* Ta2Ru [No. 164]: GGA-PBEsol formation energy per atom -0.3 eV atom⁻¹
* Bi3ScSe3Te3 [No. 160]: HSE06+D3(BJ) calculated smallest direct gap 1.215 eV
* Co4Ga3Ge [No. 123], -0.5% [110] uniaxial strain: HSE06 hybrid DFT (remark: doubtful) volume per atom 12 Å³/atom
* VZrS3Se [No. 8]: optPBE-vdW net magnetic moment μ 0.2 μB/atom
* Hf2SnPtSe8 [P2/m], +2.4% uniaxial strain along [100]: HSE06+D3(BJ) calculated band gap 0.0 eV
* stannite-type Cu2HgGeS4, under +3.38% shear between [001] and [110]: GGA-PBEsol (remark: without LO-TO splitting) highest phonon wavenumber at q = 0 (without LO–TO splitting) 369 cm^-1
* TaVCrRu [No. 99]: r2SCAN meta-GGA (remark: without LO-TO splitting) highest phonon wavenumber at q = 0 (without LO–TO splitting) 343 cm^-1
* Sr2YScAg2Se6 [No. 8]: GGA-PBEsol minimum optical phonon frequency ω_min at the Γ point (imaginary modes negative) 12.76 cm^-1
* PdAl2 [Fm-3m], +4.5% shear strain between [110] and [001]: GGA-PBEsol (remark: without LO-TO splitting) highest phonon wavenumber at q = 0 (without LO–TO splitting) 286 cm^-1
* TaRh2Zn [No. 47]: GGA-PBEsol minimum optical phonon frequency ω_min at the Γ point (imaginary modes negative) 106.9 cm^-1
* Ca3PbS4 [No. 123]: HISS calculated band gap 1.9 eV
* Cu3Ge (copper germanide) [No. 139]: GGA-PBEsol electron-phonon resistivity at 300 K 7 μΩ-cm
* Cd2Zn2S3Te [No. 160], -3% isotropic strain within the (0001) plane: SG4 volume per atom 23 Å³/atom
* Hf3VN4 [No. 25]: PET-OMAD-S (machine-learned potential) formation energy per atom -1.7 eV atom⁻¹
* Hg2ZnSeTe2 [No. 44], -3.6% [100] uniaxial strain: r2SCAN meta-GGA volume per atom 31 Å³/atom
* MgInGa4O8 [No. 216]: GGA-PBEsol average DOS within approximately ±0.4 eV of the Fermi level 0.091 states/eV per atom, GH 58.98 GPa, aggregate Young's modulus Y (VRH) 158.4 GPa, c11 219.5 GPa, c12 141.7 GPa, c44 77.95 GPa
* wurtzite beryllium telluride, +1.5% isotropic strain within the (11-20) plane: WC volume per atom 23 Å³/atom
* Ta2Si (ditantalum silicide) [No. 140], +2.4% isotropic strain within the (110) plane: WC average DOS within approximately ±0.2 eV of the Fermi level 0.571 states/eV per atom
* KLiTa2O6 [No. 225]: optPBE-vdW (remark: doubtful) hole effective mass mh* harmonically averaged over directions 1.621 m0
* InGa2AlN2Sb2 [No. 6]: r2SCAN meta-GGA average DOS within approximately ±0.2 eV of the Fermi level 0.274 states/eV per atom
* InAl2As2Bi [No. 156]: GGA-PBEsol (remark: without LO-TO splitting) highest phonon wavenumber at q = 0 (without LO–TO splitting) 349 cm^-1
* PbClI [Pnma]: r2SCAN+rVV10 density 6.803 g/cm³, average distance from each atom to its closest neighbor 3.086 angstrom, a 8.140 angstrom, b 4.609 angstrom, c lattice constant 9.617 angstrom, average first-shell bond length around the Pb site 2.924 angstrom
* Ba2AuO2Br [No. 166]: GGA-PBEsol formation energy per atom -2.1 eV atom⁻¹
* LaGaAl [P-6m2]: DFT-LDA bulk modulus B 73 GPa